According to r2SCAN+rVV10, Cs4In4O7 in No. 5 has a volume of 21 Å³/atom.

According to r2SCAN, Ti2Fe2Ir2ZnSi in No. 166 has a volume of 13 Å³/atom.